Task: estimate the DD-PBE0 on HSE06 geometries result for Fe on Ga's site next to interstitial Li in wurtzite GaN in P63mc (charge +1, spin 5/2, about Cs symmetry, nucleus: Ga with 4 N at 1.94 to 1.95 Å, 3.19 Å from the atom with the most spin, mean of 2 alike, the lower in isotropic coupling's size of 2 such) (remark: the isotropic part lacks core polarization).
Answer: gallium-69 contact hyperfine constant 6.70 MHz and b(⁶⁹Ga) (axial hf term, A∥ = a + 2b) 1.08 MHz